Simulation summary

1. gas-phase dissociative electron attachment e⁻ + MoEtCl → MoEt + Cl⁻: PBE0-D3(BJ)//ωB97X-D3(BJ) (remark: not checked against measurements) thermodynamic threshold energy at 0 K 0.86 eV
2. the gas-phase dissociative electron attachment e⁻ + AsH2(OH) → AsH2 + OH⁻: ωB97M-V//ωB97X-D3(BJ) (remark: not checked against measurements) thermodynamic threshold energy at 0 K 1.54 eV